Computed values

- Au4Ag2ZnCd (space group I4/mmm), +3% uniaxial strain along [110]: HSE06 density of states within about 0.2 eV of the Fermi level 0.232 states/eV per atom, energy relative to the unstrained cell 3.415 meV/atom, uniaxial stress, positive in tension 1.593 GPa
- trigonal Hf$_{3}$SSe$_{3}$Te$_{2}$ (space group P3m1): rVV10 density of states within about 0.2 eV of the Fermi level 0.234 states/eV per atom, shear modulus (Hill average) 20.31 GPa, Young's modulus (Hill average) 50.43 GPa, elastic constant C11 92.12 GPa, elastic constant C12 18.04 GPa, elastic constant C13 12.88 GPa
- hexagonal W$_{6}$GeSi$_{2}$ (space group P$\bar{6}$2m): r2SCAN density of states within about 0.2 eV of the Fermi level 0.487 states/eV per atom
- tetragonal BaPt$_{2}$Li$_{4}$ (space group I4/mmm): r2SCAN density of states within about 0.2 eV of the Fermi level 0.476 states/eV per atom
- tetragonal Pd$_{2}$AuIn (space group P4/mmm): AM05 density of states within about 0.2 eV of the Fermi level 0.182 states/eV per atom
- ZrTe (space group Pnma), on the lattice of TiTe: SCAN+rVV10 density of states within about 0.2 eV of the Fermi level 0.457 states/eV per atom
- AgCu5 (space group P4/mmm), at 20 GPa: HSE06 density of states within about 0.2 eV of the Fermi level 0.212 states/eV per atom
- orthorhombic Cu$_{2}$SnGeTe$_{4}$ (space group Fmm2), on the lattice of Na2SnGeTe4: EV93 density of states within about 0.2 eV of the Fermi level 0.378 states/eV per atom
- tetragonal La$_{3}$AlO (space group P4/mmm): SCAN+rVV10 density of states within about 0.2 eV of the Fermi level 0.859 states/eV per atom
- beta1-Cu$_{3}$Al, +2% uniaxial strain along [001]: AM05 density of states within about 0.2 eV of the Fermi level 0.265 states/eV per atom, mean Fermi velocity 11.84 10⁵ m/s
- tetragonal NiAgCu$_{2}$ (space group P4mm): optB86b-vdW density of states within about 0.2 eV of the Fermi level 0.536 states/eV per atom, mean Fermi velocity 5.045 10⁵ m/s
- rhombohedral Mg$_{2}$Cu$_{3}$As (space group R$\bar{3}$m): LDA (VWN) density of states within about 0.2 eV of the Fermi level 0.268 states/eV per atom